| Crystal | Symmetry | System | Theory | Remark | Result |
|---|---|---|---|---|---|
| quartz-type GeO2 | - | vacant O site, +1 charge state, S = 1/2, symmetry close to C1 | r²SCAN on HSE06 geometries | this charge is never the stable one | net spin on all the Ge atoms 0.62 electrons; net spin on all the O atoms 0.38 electrons |
| diamond cubic Si | Fd-3m | Ge on Si's site next to interstitial N, charge 0, spin 1/2, about Cs symmetry | DD-PBE0 on HSE06 geometries | - | net spin on all the Ge atoms 0.00 electrons; net spin on all the N atoms 0.02 electrons; net spin on all the Si atoms 0.98 electrons |
| low quartz (O2Si) | - | complex of a Ge-for-Si substitution and a N-for-O substitution, q = +1, S = 1, approximate C1 symmetry | PBEsol on HSE06 geometries | - | net spin on all the Ge atoms 0.00 electrons; net spin on all the N atoms 1.62 electrons; net spin on all the O atoms 0.38 electrons; net spin on all the Si atoms 0.00 electrons |
| zinc-blende Si0.5Ge0.5 | - | complex of a vacant Si site and H in an interstitial position, ordered alloy phase, net charge -2, electron spin 1/2, defect symmetry ≈ Cs | PBEsol on HSE06 geometries | - | net spin on all the Ge atoms 0.55 electrons; net spin on all the H atoms 0.02 electrons; net spin on all the Si atoms 0.43 electrons |
| bixbyite In2O3 | Ia-3 | complex of a Ge-for-In substitution and a N-for-O substitution, charge state +1, total spin 1/2, In site with CN = 6 (avg. In–O 2.18 Å), point group ≈ C1 | r²SCAN on HSE06 geometries | this charge is never the stable one | net spin on all the Ge atoms -0.01 electrons; net spin on all the In atoms 0.00 electrons; net spin on all the N atoms 0.81 electrons; net spin on all the O atoms 0.21 electrons |
| beta-N4Si3 | - | complex of a Ge-for-Si substitution and a vacant N site, q = 0, S = 1/2, 3-fold coordinated N site with a mean Si–N distance of 1.73 Å, approximate Cs symmetry | PBEsol on HSE06 geometries | - | net spin on all the Ge atoms 0.10 electrons; net spin on all the N atoms 0.33 electrons; net spin on all the Si atoms 0.56 electrons |